Within r2SCAN+rVV10, the reaction O-H* + HfCp(NMe2)3 → O-Hf(C5H5)(NMe2)2* + HNMe2 (HfCp(NMe2)3 = (cyclopentadienyl)tris(dimethylamido)hafnium) at a full inhibitor layer of 3-hexyne (bound by hexyne + H* → C6H11*; 2.5 per nm²) on amorphous HfO2 with 6.7 OH per nm² (1.19 nm² cell) (remark: not checked against measurements; a surface atom is drawn up, over an unknown barrier; one patch of a glass that a learned potential made) is found to have an adsorbed-product state energy with respect to the isolated reactants of 0.50 eV and an energy of the separated products relative to the separated reactants of 0.14 eV.
The etch step (*Ge)2(*GeH)Ge(OH) + HCl(g) → (*Ge)2(*GeH)GeCl + H2O(g) (HCl replacing OH) on (100) face of germanium in the 2×1 reconstruction, with each dimer passivated by one OH and one H and OH confined to one side of the row (at the Ge that starts bonded to O at 1.80, Ge at 2.44, Ge at 2.45 and Ge at 2.52 Å, whose 1.80 Å bond breaks, 1.28 nm² cell) was studied in HSE06-D3(BJ)//r2SCAN+rVV10 (remark: not checked against measurements), where its energy of the separated products relative to the separated reactants equals -0.68 eV, its ΔE (separated reactants → adsorbed products) equals -1.26 eV and its E_des of the gaseous product equals 0.58 eV.
Within optB88-vdW//rev-vdW-DF2, adsorbed Ta(CH3)2 + adsorbed H → adsorbed Ta(CH3) + adsorbed CH4 on Si-terminated TaSi2(10-12) (remark: this method puts whole depositions too far uphill) is found to have an energy of reaction with all species adsorbed separately of -0.37 eV.
Within optB88-vdW//rev-vdW-DF2, the reaction SiH2Br* → SiH2* + Br* on Si-terminated Mo3Si(110) (remark: not checked against measurements) is found to have an energy of reaction with all species adsorbed separately of -0.17 eV.
Within rev-vdW-DF2//r2SCAN+rVV10, the reaction Si-H* + BCl3 → Si-Cl* + BHCl2 on H-capped silicon (100)-(2×1) surface, one H on each atom of the dimers (simulation cell cross-section 1.18 nm²) (remark: not checked against measurements) is found to have an adsorbed-product state energy with respect to the isolated reactants of -0.29 eV, an energy of the separated products relative to the separated reactants of -0.22 eV and a ΔE_des (gaseous product) of 0.07 eV.
the reaction CH3NH2* → CH3NH* + H* on Al/Ni-terminated NiAl(110) was studied in r2SCAN+rVV10//rev-vdW-DF2 (remark: not checked against measurements), where its energy of reaction with all species adsorbed separately equals 0.12 eV.
Within HSE06-D3(BJ)//r2SCAN+rVV10, the reaction Ru(chd)(CO)3 → Ru(chd)(CO)2* + CO (Ru(chd)(CO)3 = tricarbonyl(1,3-cyclohexadiene)ruthenium) at a full inhibitor layer of bis(dimethylamino)dimethylsilane (bound by SiMe2(NMe2)2 + H* → SiC4H12N* + C2H7N; 0.7 per nm²) on methylated a-SiO2 representing SiOCH, with surface densities of 2.8 nm⁻² for Si-CH3 and 1.4 nm⁻² for OH (simulation cell cross-section 1.45 nm²) (remark: not checked against measurements; one patch of a glass that a learned potential made; the slab may have a lower form) is found to have an energy of the separated products relative to the separated reactants of 1.36 eV.
the reaction Mo(N(CH3)2)2(NH2)* + H* → Mo(N(CH3)2)(NH2)* + HN(CH3)2* on Mo/N-terminated β-Mo2N(001) was studied in RPBE//rev-vdW-DF2 (remark: this method puts whole depositions too far uphill), where its energy of reaction with all species adsorbed separately equals 0.06 eV.
the bond scission of adsorbed CH3C(C)O that gives CH2C(C)O* and H* on molybdenum (321) was studied in RPBE//rev-vdW-DF2 (remark: not checked against measurements), where its energy of reaction with all species adsorbed separately equals 0.05 eV.
N2* dissociation to 2 N* on NH/Ir(111) at a coverage of 3.9 NH/nm² (cell cross-section 1.03 nm^2) was studied in r2SCAN+rVV10//rev-vdW-DF2 (remark: not checked against measurements; the layer rearranges into a lower form than its reference; the search may have missed a lower arrangement of the layer), where its energy of reaction with all species adsorbed separately equals 0.38 eV.
dissociation of adsorbed HCO into CO* and H* on Si-terminated t-MoSi2(112) (tetragonal) was studied in r2SCAN+rVV10//rev-vdW-DF2 (remark: not checked against measurements), where its energy of reaction with all species adsorbed separately equals 0.29 eV.
Within r2SCAN+rVV10, the reaction NH2* + FC6H4NH2 → C6H5FN* + NH3 on amorphous Si3N4, surface groups: 4.3 NH2/nm² + 4.3 NH/nm² (simulation cell cross-section 1.16 nm²) (remark: not checked against measurements; its edge-sharing tetrahedra may be unusually reactive; one patch of a glass that a learned potential made; the slab has a lower form) is found to have an adsorbed-product state energy with respect to the isolated reactants of -0.78 eV, an energy of the separated products relative to the separated reactants of -0.26 eV and a ΔE_des (gaseous product) of 0.52 eV.
the ring-to-chain isomerization of adsorbed C6 on Si-terminated CoSi2(111) (chain-C6: a chain of bare carbon atoms, ring-C6: a ring of bare carbon atoms) was studied in RPBE//rev-vdW-DF2 (remark: not checked against measurements; the surface itself rearranges), where its energy of reaction with all species adsorbed separately equals -1.55 eV.
Within optB88-vdW//r2SCAN+rVV10, the reaction SiH2(NEt2)2 → SiH(NEt2)2* + H* (SiH2(NEt2)2 = bis(diethylamino)silane) at a full inhibitor layer of (dimethylamino)trimethylsilane (bound by SiMe3(NMe2) → SiC5H14N* + ½ H2; 2.0 per nm²) on clean W(110) (simulation cell cross-section 1.48 nm²) (remark: not checked against measurements; the inhibitors move aside, over an unknown barrier) is found to have an adsorbed-product state energy with respect to the isolated reactants of -1.32 eV.
Within optB88-vdW//rev-vdW-DF2, the bond scission of adsorbed PF2 that gives PF* and F* on rhodium (111) (remark: not checked against measurements) is found to have an energy of reaction with all species adsorbed separately of 0.39 eV.
P2* cracking to 2 atomic P* on a RhAl(110) slab with an Al/Rh mixed termination was studied in r2SCAN+rVV10//rev-vdW-DF2 (remark: not checked against measurements; an adsorbate's atoms are at most weakly bonded to each other), where its energy of reaction with all species adsorbed separately equals 0.15 eV.
Within optB88-vdW//rev-vdW-DF2, the reaction SiH2OC(CH3)(CHC(CH3)(O))* → SiHOC(CH3)(CHC(CH3)(O))* + H* on Si-terminated IrSi(011) (axes b < a < c) (remark: not checked against measurements) is found to have an energy of reaction with all species adsorbed separately of -0.16 eV.
Within rev-vdW-DF2//r2SCAN+rVV10, the reaction C2H4(g) → C2H4* (addition to dangling bonds; one C atom bonds to the bare site) at a bare Si atom at a step's edge on stepped (000-1) surface of 4H-SiC (bilayer step height), all other surface sites capped by H (adjacent Si-H group, surface supercell of 2.62 nm²) (remark: not checked against measurements) is found to have an energy change on going from the separated reactants to the product of -0.78 eV.
The reaction [C5H7O2]* + Zr(NMe2)4 → NMe2* + [C5H7O2]Zr(NMe2)3* (Zr(NMe2)4 = tetrakis(dimethylamido)zirconium) at a full inhibitor layer of acetylacetone (enol) (bound by Hacac → C5H7O2* + ½ H2; 3.4 per nm²), less one molecule per cell, on clean (100) surface of TiN (simulation cell cross-section 1.78 nm²) was studied in r2SCAN+rVV10 (remark: not checked against measurements; other bonds change too), where its adsorbed-product state energy with respect to the isolated reactants equals -0.50 eV.
the reaction star-C4* → CCC* + C* on Si-terminated NbSi2(10-12) (star-C4: three bare carbon atoms around a fourth) was studied in RPBE//rev-vdW-DF2 (remark: not checked against measurements; the surface itself rearranges), where its energy of reaction with all species adsorbed separately equals 0.15 eV.
Within optB88-vdW//r2SCAN+rVV10, the reaction Ge-H* + GeH4 → Ge-GeH3* + H2 on H-terminated Si0.5Ge0.5(100)-(2×1) (one H per dimer atom) (simulation cell cross-section 1.22 nm²) (remark: not checked against measurements; one random arrangement of the alloy) is found to have an adsorbed-product state energy with respect to the isolated reactants of -0.55 eV, an energy of the separated products relative to the separated reactants of -0.52 eV and a ΔE_des (gaseous product) of 0.03 eV.
the reaction Ru(dmbd)(CO)3* + O* → Ru(CH3C(CH)C(CH2)CH3)(CO)3* + OH* on Ru(10-15) (dmbd: 2,3-dimethylbutadiene) was studied in r2SCAN+rVV10//rev-vdW-DF2 (remark: this method puts whole depositions too far uphill), where its energy of reaction with all species adsorbed separately equals -1.10 eV.
Within optB88-vdW//r2SCAN+rVV10, the reaction aniline → C6H7N(H)* (in which the surface's O-H bond parts, with what it took from the surface in brackets) on amorphous MoO3 with 4.1 OH per nm² (a model of molybdenum's native oxide) (1.46 nm² cell) (remark: not checked against measurements; one patch of a glass that a learned potential made) is found to have an adsorbed-product state energy with respect to the isolated reactants of -1.27 eV.
The reaction O-H* + MoCl5 → O-MoCl4* + HCl at a full inhibitor layer of butanethiol (bound by BuSH + OH* → C4H9S* + H2O; 3.1 per nm²) on amorphous Ta2O5 with 4.7 OH per nm² (1.27 nm² cell) was studied in rev-vdW-DF2//r2SCAN+rVV10 (remark: not checked against measurements; one patch of a glass that a learned potential made; other bonds change too; the reference layer relaxed to a lower form; the slab has a lower form), where its adsorbed-product state energy with respect to the isolated reactants equals 0.07 eV and its energy of the separated products relative to the separated reactants equals 0.20 eV.
Within r2SCAN+rVV10, the reaction Si-N + H2S → Si-SH + H-N of one molecule with one Si-N bond in hydrogenated amorphous silicon nitride (SiN:H) with 20% H (modelled as Si44N62H26) (mean over 3 typical bonds) (remark: this method missed its lab check on reaction energies; the glass is a bond-switching model; many such bonds gave no path; at some sites the attacked bond doesn't fully break; at some sites it includes a lasting rearrangement of the glass) is found to have an overall reaction energy from the free gas molecule and guest-free glass to the product (negative if downhill) of 2.10 eV.
Within r2SCAN+rVV10, the reaction O-H* + RuO4 → O-RuO3(OH)* on hydroxylated m-ZrO2(-111) surface (4.5 bridging OH/nm²) (simulation cell cross-section 1.33 nm²) (remark: not checked against measurements; other bonds change too) is found to have an adsorbed-product state energy with respect to the isolated reactants of -1.24 eV.
Within rev-vdW-DF2, the reaction WO2Cl2* + SiI3* → WO2Cl* + SiClI3* on Si-terminated tetragonal WSi2(112) (remark: this method puts whole depositions too far uphill; an adsorbate has partly split) is found to have an energy of reaction with all species adsorbed separately of 0.33 eV.
Within PBE0-D3(BJ) on r2SCAN+rVV10 geometries, the reaction Si-CH3 + H2O → Si-OH + CH4 of one molecule with one Si-CH3 bond in low-k organosilicate glass (SiCOH) with a 1:1 CH3:Si ratio (Si22C22O33H66 supercell) (representative scissile bond of 1.84 Å, attacked Si center bearing 3 O and 1 C, departing C bearing 3 H and 1 Si, angled 109°, 111° and 113° from that bond) (remark: the same calculation in r2SCAN+rVV10 missed its lab check on reaction energies; the glass is a bond-switching model) is found to have an E_products − E_reactants (free molecule and empty glass as reactants, byproduct removed to the gas phase) of -1.08 eV.
Within rev-vdW-DF2//r2SCAN+rVV10, the reaction OH* + AcOH → OAc* + H2O (AcOH = acetic acid) on OH-terminated amorphous Al2O3 (7.2 OH nm⁻²) (simulation cell cross-section 1.11 nm²) (remark: not checked against measurements; one patch of a glass that a learned potential made; other bonds change too; the slab has a lower form) is found to have an energy of the separated products relative to the separated reactants of -0.54 eV and a ΔE_des (gaseous product) of 0.35 eV.
Within r2SCAN+rVV10//rev-vdW-DF2, the reaction CHCC* → CHC* + C* on Al/Sc-terminated Al3Sc(111) (remark: not checked against measurements; an adsorbed atom has sunk below the surface) is found to have an energy of reaction with all species adsorbed separately of 0.00 eV.
Within optB88-vdW//rev-vdW-DF2, the reaction Cu(cod)* → Cu(cyclo[CH2CH2CHCHCH2CHCHCH])* + H* on Cu(111) (cod: 1,5-cyclooctadiene) (remark: this method puts whole depositions too far uphill) is found to have an energy of reaction with all species adsorbed separately of 0.91 eV.
Within r2SCAN+rVV10, the reaction Ru(EtCp)2 → C14H17Ru* + H* (by C-H scission; Ru(EtCp)2 = bis(ethylcyclopentadienyl)ruthenium) at a full inhibitor layer of (dimethylamino)trimethylsilane (bound by SiMe3(NMe2) + H* → SiC3H9* + C2H7N; 2.5 per nm²) on disordered RuO2 layer on Ru(0001), with 3.8 OH per nm² (a model of ruthenium's native oxide) (1.57 nm² cell) (remark: not checked against measurements; a product has no bond to the surface, and might desorb; one patch of a glass that a learned potential made) is found to have an adsorbed-product state energy with respect to the isolated reactants of 1.21 eV.